DFT results

Within rev-vdW-DF2, the reaction Ru(C2H5)Cp(CO)2* → Ru(C2H5)Cp(CO)* + CO* on Ru(0001) precovered with 7.5 H per nm² (1.59 nm² cell) is found to have a Ru–C distance in the transition state, breaking bond of 2.48 Å, a magnitude of the TS imaginary frequency with the slab atoms held fixed of 96 cm^-1, a net charge on the adsorbate at the saddle point (Bader partitioning) of -0.60 e and a zero-point energy correction to the forward activation energy of -0.03 eV.